Computed values

Task: estimate the ωB97X-D3(BJ) result for gaseous Al(OEt) (name: ethoxoaluminium).
Answer: Al–O distance 1.676 Å

Q: What does ωB97X-D3(BJ) give for the product complex of the gas-phase reaction Al(CH3CH(CH3)O)(CH3)2 + Si(OH)(NH2)3 → Al(OSi(NH2)3)(CH3)2 + CH3CH(CH3)OH (singlet; second reactant: a molecular model of a silanol on nitride; surface modeled: silicon nitride)?
A: The length of the Al–O bond that is cleaved in the reaction is 1.94 Å, the Al-O Mayer bond order (bond broken by the reaction) is 0.52, the length of the H–O bond that is cleaved in the reaction is 2.59 Å, the H-O Mayer bond order (bond broken by the reaction) is 0.00, the Al–O separation for the bond created by the reaction is 1.76 Å and the bond order (Mayer) of the Al–O bond formed on going from reactants to products is 0.93.